First-principles data

| formula | symmetry | case | functional | remark | result |
|---|---|---|---|---|---|
| Au2CuAgGe8P8 | P2, monoclinic | - | PET-OMAD-S (machine-learned potential) | doubtful: the cell and its end members may not have kept one structure | alloy formation enthalpy from the P2/c parent compounds AuAgGe4P4 and AuCuGe4P4 -3.656 meV per atom |
| ordered In0.5Ga0.5Sb | Pmc21, orthorhombic | (110)-oriented surface, film thickness 7.7 Å | HSE06 | doubtful: it includes the strain energy of another functional's geometry | E_surf 0.38 J m-2 |
| Fe2MnGeN | I4/mcm, tetragonal | - | vdW-DF2 | not the ground state | D(E) averaged from about 0.2 eV below to about 0.2 eV above E_F 0.841 states/eV per atom; spin polarization near the Fermi level 24.71 %; largest on-site spin moment 0.780 μ_B |
| Rh2Pt7 | P-31m, trigonal | neutral point defect V_Pt (next to 10 Pt and 2 Rh), 27-atom supercell, Rh-rich conditions | OFR2 | doubtful: it includes the strain energy of another functional's geometry | E_f 0.94 eV |
| Fe2Co5Ni2Pd3 | C2/m, monoclinic | - | r2SCAN | doubtful: it includes the strain energy of another functional's geometry | alloy formation enthalpy from the C2/m parent compounds Fe2Co5Ni5 and Fe2Co5Pd5 8.191 meV per atom |
| InCrS3 | - | sheet | r2SCAN | - | largest on-site spin moment 2.943 μ_B |
| MnAu2Zn | Fm-3m | (110) surface, 6.6 Å film | PBEsol | - | net magnetization 1.07 μ_B/atom |
| MnRhAsO | P4/nmm, tetragonal | neutral point defect N_i, 32 atoms/cell | BEEF-vdW | - | D(E) averaged from about 0.4 eV below to about 0.4 eV above E_F 0.287 states/eV per atom; spin polarization near the Fermi level 5.11 %; total magnetic moment per cell 2.156 μ_B; largest on-site spin moment 4.196 μ_B |
| LaSc5Zn4 | P4/mmm, tetragonal | (101)-oriented surface, film thickness 6.5 Å | r2SCAN+SOC | - | vacuum work function 3.47 eV |
| BaCaCuBiO5 | P4mm, tetragonal | - | HSE06 | - | D(E) averaged from about 0.4 eV below to about 0.4 eV above E_F 0.095 states/eV per atom; spin polarization near the Fermi level -36.11 %; largest on-site spin moment 0.718 μ_B |
| Ta11Nb | C2/m, monoclinic | - | r2SCAN+SOC | - | D(E) averaged from about 0.4 eV below to about 0.4 eV above E_F 1.320 states/eV per atom |
| Cs2CuAuCl6 | I4/mmm, tetragonal | - | PBEsol | - | wavenumber of the lowest-lying optical phonon at the Brillouin zone centre (negative if imaginary) 44.04 cm-1 |